Compound & Space group & Method & Remark & Result \\
\hline
BaY$_{3}$Si$_{2}$ & P$\bar{1}$ & r²SCAN & - & largest atomic moment 0.32 μB; magnetisation 0.01 T; size of the spin polarisation at Fermi level 4 %; lead of parallel spins over the best other order -11 meV per magnetic atom \\
RuVO$_{5}$ & P$\bar{1}$ & r2SCAN+rVV10 & - & largest atomic moment 1.00 μB; magnetisation 0.00 T \\
ZrCo$_{3}$Rh$_{4}$ & I4/mmm & r²SCAN & - & largest atomic moment 2.25 μB; magnetisation 0.84 T; size of the spin polarisation at Fermi level 45 %; lead of parallel spins over the best other order 36 meV per magnetic atom \\
La3MoS6 & Pmc21 & r2SCAN+rVV10 & - & largest atomic moment 1.33 μB; magnetisation 0.00 T \\
MnCuZnP2 & Pnma & r2SCAN+rVV10 & - & largest atomic moment 3.99 μB; magnetisation 0.62 T; size of the spin polarisation at Fermi level 76 %; lead of parallel spins over the best other order 38 meV per magnetic atom \\
Nd$_{2}$CuRhO$_{6}$ & P2$_{1}$/c & r²SCAN & 4f moments left out & largest atomic moment 0.80 μB; magnetisation 0.20 T; lead of parallel spins over the best other order 24.2 meV per magnetic atom \\
Sr$_{3}$NiO$_{5}$ & C2/m & r2SCAN+U & the magnetic order is undecided & largest atomic moment 0.63 μB; magnetisation 0.04 T; size of the spin polarisation at Fermi level 74 %; lead of parallel spins over the best other order 0.0 meV per magnetic atom \\
ScCoNi$_{3}$As$_{4}$ & P2$_{1}$/m & r2SCAN+rVV10 & - & largest atomic moment 0.98 μB; magnetisation 0.00 T; size of the spin polarisation at Fermi level 0.00 %; lead of parallel spins over the best other order -40 meV per magnetic atom \\